{"formula": "gas-phase reaction Rh(CH2CHCH2)3 → RhH(CH2CHCH2)2 + CH2CCH2", "xc": "rev-vdW-DF2//PBE0-D3(BJ)", "remark": "not checked against measurements", "enthalpy of reaction at 298 K [kJ/mol]": 176.2}
{"formula": "octafluorocyclobutane adsorbed on bare cubic TaN(100), distorted", "case": "coverage 0.65 per nm², reacted: split into C4F6 (on Ta) and 2 × F (on Ta), 2 C-F bonds opened", "xc": "r²SCAN+rVV10", "remark": "the thin slab distorts; the surface is metastable, as it has a lower form", "shortest bond length between an F atom of the adsorbate and an Ta atom of the surface [angstrom]": 1.92}
{"formula": "(0001) face of beta-Si3N4 carrying 6.0 NH2 sites and 6.0 NH sites per nm²", "case": "band of the rock of NH2 bonded to Si (5 modes per cell) at the reacting site before the step N-H* + Hf(NEtMe)4 → N-Hf(NEtMe)3* + HNEtMe, computational cell 1.5 nm² in area", "xc": "rev-vdW-DF2", "remark": "not checked against measurements", "IR intensity per cell from the dynamic dipole normal to the surface [km/mol]": 3.3}
{"formula": "gaseous Si(SiCl3)Cl", "case": "name: chloro(trichlorosilyl)silicon", "xc": "binary-encounter-Bethe (BEB) theory on Hartree-Fock orbitals with an ωB97M-V threshold", "remark": "not checked against measurements", "ionization rate constant Kiz for Maxwellian electrons at Te = 2 eV [m³/s]": 4.8e-16, "ionization rate constant Kiz for Maxwellian electrons at Te = 3 eV [m³/s]": 3.8e-15, "ionization rate constant Kiz for Maxwellian electrons at Te = 5 eV [m³/s]": 2.5e-14, "ionization rate constant Kiz for Maxwellian electrons at Te = 10 eV [m³/s]": 1.3e-13}
{"formula": "InGaZnO4 in a low-density amorphous state at 4.75 g/cm³", "case": "O atom (bonded to 1 In, 1 Ga and 1 Zn; 3.29 Å from the defect) at interstitial H (charge -1; as a hydroxyl; nearest metals Zn at 2.6 Å, In at 2.7 Å, Ga at 2.7 Å, Zn at 2.8 Å and Ga at 2.9 Å)", "xc": "r2SCAN meta-GGA", "remark": "not checked against measurements; a learned potential made the glass; metals trap two of the electrons, and in HSE06 such forms are almost never as stable as charge +1; includes a lasting rearrangement of the glass; without the cell's charged background, about 0.2 eV higher per unit of positive charge; with the core hole its sign may differ", "initial-state O 1s binding energy relative to the average for oxygen in the defect-free film [eV]": 0.12, "initial-state O 1s core-level binding energy shift relative to the same atom in the defect-free structure [eV]": -0.50}
{"formula": "amorphous In-Ga-Zn-O (In:Ga:Zn = 10:1:1)", "case": "O atom (bonded to 4 In at 2.19 to 2.36 Å), defect-free, melt-quenched sample 3", "xc": "HSE06 on r²SCAN geometries", "remark": "such values missed their lab check; a learned potential made the glass", "¹⁷O quadrupole coupling C_Q (eQV_zz/h) [MHz]": -1.64}
{"formula": "the gas-phase silylation SiH2Cl2 + SiH2Cl2 → SiH2ClSiHCl2 + HCl", "xc": "ωB97M-V//ωB97X-D3(BJ)", "remark": "not checked against measurements", "ΔH_rxn at 298 K [kJ/mol]": 103.4, "ΔG_rxn (100 °C, 1 bar) [kJ/mol]": 105.0, "ΔG_rxn (200 °C, 1 bar) [kJ/mol]": 106.0, "ΔG_rxn (300 °C, 1 bar) [kJ/mol]": 106.8, "ΔG_rxn (400 °C, 1 bar) [kJ/mol]": 107.7}
{"formula": "reaction Ti(NH2)3(g) + e⁻ → Ti(NH2)2(g) + NH2⁻(g)", "xc": "CCSD(T)//ωB97X-D3(BJ)", "remark": "not checked against measurements", "0 K thermochemical threshold energy [eV]": 3.53}
{"formula": "first intermediate in the aqueous cleavage of the Ge-O bond of Ge(OH)3-OSi(OH)3 (a cluster model of SiGe's oxide) by HF", "case": "3 further explicit waters, etchant at 1 mol/L, associative path; at this point: adduct", "xc": "B3LYP-D4/C-PCM", "r(Ge–O_leaving) [angstrom]": 1.802, "new Ge–F bond length [angstrom]": 1.877, "angle of the new bond relative to the bond to the leaving group [°]": 91}
{"formula": "barium copper arsenide BaCu8As4", "sg": "I4/m, #87", "case": "DFT-r2SCAN optimised crystal structure", "xc": "PBEsol + Boltzmann transport with a constant mean free path", "remark": "the same calculation in r2SCAN missed its lab check; so anisotropic that a polycrystal's value can lie far from the mean", "ordinary low-field Hall coefficient RH for B ∥ a at 295 K (negative for electrons) [×10⁻¹⁰ m³/C]": 4.97, "low-field ordinary Hall coefficient RH at 295 K for B ∥ c [×10⁻¹⁰ m³/C]": 2.17, "ordinary RH at 295 K (low-field limit, directional average, negative if electron-like) [×10⁻¹⁰ m³/C]": 4.04}
{"formula": "amorphous In-Ga-Zn-O (In:Ga:Zn = 1:3:2)", "case": "O atom (bonded to 2 Ga and 1 Zn; 3.62 Å from the defect) at interstitial H (charge +1; as a hydroxyl; nearest metals Zn at 2.4 Å, Zn at 2.5 Å, Ga at 2.6 Å, Zn at 2.7 Å and In at 2.7 Å)", "xc": "HSE06 on r²SCAN geometries", "remark": "such values missed their lab check; a learned potential made the glass; the sign means little, as η is near 1", "¹⁷O quadrupole coupling C_Q (eQV_zz/h) [MHz]": -2.65}
{"formula": "wurtzite Zn0.67Mg0.33O with Na on 4.17% of the cation sites and compensating vacancies on 2.08% of the O sites", "case": "stress-free, one quasi-random Zn30Mg16Na2O47 cell, lowest unconstrained path found for polarization reversal in 48 formula units", "xc": "DFT (PBEsol)", "remark": "not checked against measurements; its saddle is one of uniform reversal", "ferroelectric switching barrier [meV per formula unit]": 46.5}
{"formula": "B4 zinc oxide", "case": "Ru_Zn, charge +3, spin 1/2, about Cs symmetry, nucleus: Zn with 4 O at 1.96 to 2.08 Å, 3.42 Å from the atom with the most spin", "xc": "HSE06 hybrid DFT", "remark": "the isotropic part lacks core polarization", "isotropic part of the zinc-67 hyperfine coupling [MHz]": 3.19, "axial component (A∥ − A_iso)/2 of the ⁶⁷Zn hyperfine tensor [MHz]": 0.83}
{"formula": "monoclinic hafnium oxide", "case": "As_O, charge +2, spin 1/2, on the O site with 3 Hf at a mean 2.08 Å, about C1 symmetry, nucleus: As with 1 O at 1.91 Å and 3 Hf at 2.56 to 2.83 Å, part of the defect and with the most spin", "xc": "HSE06 hybrid DFT", "remark": "this charge is never the stable one", "quadrupole coupling constant e²qQ/h of ⁷⁵As [MHz]": -377, "EFG asymmetry (Vxx − Vyy)/Vzz": 0.81, "spin density integrated over the atom's Voronoi cell [electrons]": 0.518, "local s-channel spin population (PAW-sphere projection) [electrons]": 0.013, "atomic p spin population ρp (PAW sphere) [electrons]": 0.295, "d contribution to the site's PAW-sphere spin magnetisation [electrons]": 0.010}
{"formula": "AuCu3-type LaPd3", "case": "DFT-r2SCAN optimised crystal structure", "xc": "r2SCAN meta-GGA", "product of bulk resistivity and electron mean free path, ρ₀λ, for constant mean free path [×10⁻¹⁶ Ω m²]": 18.9}
{"formula": "uncoated TiN(100) substrate", "case": "ordered monolayer of the phosphonic acid C10H6F17O3P (R-PO(OH)2 → RPO3* + H2, R = 1H,1H,2H,2H-perfluorodecyl), molecular coverage 2.8 nm⁻², 1 per periodic cell", "xc": "optB88-vdW on rev-vdW-DF2 geometries", "remark": "this kind of calculation missed its lab check; such changes were mostly too negative; noisy by about 0.05 eV", "ΔΦ [eV]": 2.40}